[SevenNet-0+D3(BJ) (machine-learned potential)] Bi2ScSbSe2Te4 in Pm, sheet, 2 layers: energy of cleavage = 0.43 J/m²